First-principles data

triclinic TlGeF3 in P1, wavelength: 1064 by at 1064 nm, r2SCAN carried to HSE06's gap by Miller's rule → maximum phase-matched effective nonlinear coefficient at 1064 nm 3.11 pm/V, d_eff²/n³ for phase-matched SHG at 1064 nm 1.77 pm²/V², orientationally averaged second-order non-linear coefficient d for a 1064 nm pump 3.58 pm/V, largest nonlinear optical coefficient d at 1064 nm with all waves polarised in the same direction 7.78 pm/V
monoclinic Na3HfNbSi3O12 in Cc, wavelength: 1064 by at 1064 nm, r2SCAN carried to HSE06's gap by Miller's rule → maximum phase-matched effective nonlinear coefficient at 1064 nm 0.00 pm/V, d_eff²/n³ for phase-matched SHG at 1064 nm 0.00 pm²/V², orientationally averaged second-order non-linear coefficient d for a 1064 nm pump 0.59 pm/V, largest nonlinear optical coefficient d at 1064 nm with all waves polarised in the same direction 1.05 pm/V